{"formula": "Hf3PtAl3Ge2(10-10) slab", "sg": "No. 189", "case": "t_film = 11.7 Å", "xc": "HSE06", "calculated energy gap [eV]": 0.00}
{"formula": "ordered GaP0.25As0.75", "sg": "No. 115", "case": "neutral antisite Ga on the As sublattice (Ga(As)) (site 2 of 2), 32-site supercell, all Δμ = 0 relative to the elemental phases", "xc": "PET-OMat-S (machine-learned potential)", "formation energy [eV]": 1.81}
{"formula": "ordered Cd0.4Zn0.6S0.4Se0.6", "sg": "No. 160", "xc": "Stillinger-Weber (force field)", "C44 [GPa]": 31.42, "Poisson's ratio (Voigt–Reuss–Hill average)": 0.282, "longitudinal sound velocity v_l (polycrystalline) [km s⁻¹]": 4.706, "transverse wave speed c_T in a polycrystalline solid [km s⁻¹]": 2.593, "Debye temperature from elastic constants [K]": 300.3}
{"formula": "CaPtPb2O6", "sg": "No. 65", "case": "neutral interstitial H atom (H(i)), supercell of 30 atoms", "xc": "vdW-DF2", "electronic density of states near the Fermi level (within about 0.4 eV) [states/eV per atom]": 0.107}
{"formula": "RuSn2", "sg": "No. 140", "case": "Sn-site Pt (Pt(Sn)), site fraction 1/16", "xc": "PET-OMat-S (machine-learned potential)", "substitution energy [eV]": 0.69}
{"formula": "Ba3ZrTi2O9", "sg": "No. 38", "case": "O-site H (H(O)) (next to 1 Ti), site fraction 1/18", "xc": "PBEsol+DMFT", "maximum PM-phase persistent d-shell moment [μB]": 0.054, "largest instantaneous d-shell moment m_inst [μB]": 1.133}
{"formula": "ZrRhZnIn", "sg": "No. 216", "case": "Zr-site Ta (Ta(Zr)), site fraction 1/8", "xc": "r2SCAN", "substitution energy [eV]": 1.11}
{"formula": "Sc3Cu4Sn2", "sg": "No. 157", "case": "Cu-site Pt (Pt(Cu)) (9-fold site), site fraction 1/12", "xc": "MACE-MPA-0 (machine-learned potential)", "substitution energy [eV]": -1.41}
{"formula": "Ra2LuMoO6", "sg": "Fm-3m", "xc": "r2SCAN", "volume [Å3/atom]": 14.8}
{"formula": "PtRh2S4", "sg": "No. 141", "case": "neutral antisite Pt on the Rh sublattice (Pt(Rh)), 28-site supercell, all Δμ = 0 relative to the elemental phases", "xc": "r2SCAN", "formation energy [eV]": 0.39}
{"formula": "Co5NiCu", "sg": "R3m", "xc": "EAM (force field)", "bulk modulus K [GPa]": 167}
{"formula": "Rb2CaAgF6", "sg": "No. 123", "case": "neutral F-site vacancy (V(F)) (next to 2 Ca), supercell of 30 atoms", "xc": "N12", "electronic density of states near the Fermi level (within about 0.4 eV) [states/eV per atom]": 0.178}
{"formula": "Ta8Ni", "sg": "I4/mmm", "xc": "HSE06", "calculated energy gap [eV]": 0.00}
{"formula": "Sc2SiS", "sg": "R-3m", "case": "(11-20) surface, 3.7 Å film", "xc": "LDA", "CBM depth below vacuum [eV]": 4.23}
{"formula": "BaSr2Fe2SnO9", "sg": "P-3m1", "xc": "HSE06", "remark": "doubtful: the cell and its end members may not have kept one structure", "mixing energy relative to Sr3Fe2SnO9 and Ba3Fe2SnO9 in the P-3m1 structure [meV/atom]": 6.439}
{"formula": "MgZn2Se3(1 0 0) slab", "sg": "No. 119", "case": "t_film = 4.0 Å", "xc": "vdW-DF3-opt1", "CBM depth below vacuum [eV]": 3.70}
{"formula": "ordered Hf0.25Zr0.75Se1.5Te0.5", "sg": "No. 8", "case": "Se-site Cl (Cl(Se)) (site 4 of 6), site fraction 1/24", "xc": "rev-vdW-DF2", "remark": "doubtful: it includes the strain energy of another functional's geometry", "substitution energy [eV]": -0.59}
{"formula": "yttrium monoaluminate (YAlO3)", "sg": "No. 62", "xc": "SCAN", "remark": "doubtful: it includes the strain energy of another functional's geometry", "formation energy per atom [eV atom⁻¹]": -3.75, "experiment": "formation enthalpy -1813.4 kJ/mol (perovskite, 298 K)"}
{"formula": "Ti6Cr2C3N5", "sg": "No. 1", "case": "neutral C-site vacancy (V(C)) (site 1 of 3), 32-site supercell, all Δμ = 0 relative to the elemental phases", "xc": "MACE-MPA-0 (machine-learned potential)", "formation energy [eV]": 1.15}
{"formula": "RhCoPt2(11-20) slab", "sg": "No. 166", "case": "t_film = 9.4 Å", "xc": "PBEsol", "work function [eV]": 4.97}
{"formula": "Cu2Sb3(10-11) slab", "sg": "No. 167", "case": "t_film = 11.2 Å", "xc": "PBEsol", "average nearest-neighbor distance [Å]": 2.537, "z_max − z_min of the slab's atomic positions [Å]": 9.386, "minimum interatomic distance [Å]": 2.480}
{"formula": "Si3Ge2Sn", "sg": "Pm", "case": "neutral Sn-on-Si antisite (site 3 of 6), 24-atom cell", "xc": "r2SCAN", "calculated energy separation between the highest filled and lowest empty states [eV]": 0.200}
{"formula": "HfFeIrGa(1 1 0) slab", "sg": "No. 216", "case": "t_film = 4.3 Å", "xc": "HSE06", "total magnetic moment per atom [μB/atom]": 0.47}
{"formula": "Au3CuIn", "case": "film with its surfaces parallel to the (100) planes, around 8 Å in thickness, indices relative to the ordered structure's axes, outermost In exchanged for Sn", "xc": "PBEsol", "average nearest-neighbor distance [Å]": 2.647, "geometric thickness (center to center of the outermost atoms) [Å]": 6.400, "nearest-neighbor distance between a substituted site and the rest of the film [Å]": 2.835}
{"formula": "FeAsSe", "sg": "P21/c", "case": "(001) surface, 10.8 Å film", "xc": "HSE06", "CBM depth below vacuum [eV]": 4.46}
{"formula": "ScGaAl", "sg": "No. 187", "case": "Sc-site Hf (Hf(Sc)), site fraction 1/12", "xc": "HSE06", "electronic density of states near the Fermi level (within about 0.4 eV) [states/eV per atom]": 0.292}
{"formula": "two-layer pseudowollastonite (monocalcium silicate)", "case": "Si-site Se (Se(Si)) (site 1 of 2), site fraction 1/6", "xc": "r²SCAN0", "calculated widest DOS gap near the Fermi level E_F [eV]": 4.907, "calculated energy separation between the highest filled and lowest empty states [eV]": 4.907}
{"formula": "Cu2SiS3", "case": "(010) film, about 11 Å thick (on the ordered crystal's own axes), with O for the outermost S", "xc": "TASK", "calculated energy gap [eV]": 1.05}
{"formula": "Y2Al3", "sg": "No. 63", "xc": "HSE06", "remark": "doubtful: it includes the strain energy of another functional's geometry", "formation energy per atom [eV atom⁻¹]": -0.54}
{"formula": "Zr4AgZn", "sg": "P4/mmm", "case": "(110) surface, 6.9 Å film", "xc": "r2SCAN", "electronic density of states near the Fermi level (within about 0.2 eV) [states/eV per atom]": 1.215}
{"formula": "Pb4SeTe2S", "sg": "Cmmm", "xc": "AM05", "formation energy per atom [eV atom⁻¹]": -0.39}
{"formula": "Sc2TiZn3", "sg": "P4/mmm", "xc": "LDA", "electronic density of states near the Fermi level (within about 0.2 eV) [states/eV per atom]": 1.019}